compound	symmetry	system	functional	result
InAl3P3Sb	#25	-	PET-OMat-S (machine-learned potential)	bulk modulus 66 GPa
V2Sn	I4/mmm	at 3 GPa	r2SCAN	density of states within about 0.2 eV of the Fermi level 0.630 states/eV per atom; mean Fermi velocity 3.399 10⁵ m/s